First-principles data

| crystal | symmetry | theory | result |
|---|---|---|---|
| monoclinic C$_{12}$H$_{10}$CrO$_{6}$ | P2$_{1}$ | r2SCAN+rVV10 | hole mass (along a) 11 m_e |
| rhombohedral BaLaON | R3m | r2SCAN | electron density of states mass 1.6 m_e; effective density of conduction states at 300 K 4.9e+19 per cm³; distance to the next conduction band 2.80 eV; hole mass 1.2 m_e; hole density of states mass 4.4 m_e; effective density of valence states at 300 K 2.3e+20 per cm³ |
| trigonal LaPdPtIn | P-3m1 | r2SCAN | reflectance (450 nm) 43 %; reflectance (550 nm) 38 %; reflectance (633 nm) 51 %; reflectance (650 nm) 55 % |
| hexagonal YIr$_{3}$Ge$_{2}$ | P6/mmm | r2SCAN | mean Bader basin volume (Y) 15.3 Å³; mean Bader basin volume (Ir) 20.4 Å³; mean Bader basin volume (Ge) 12.8 Å³ |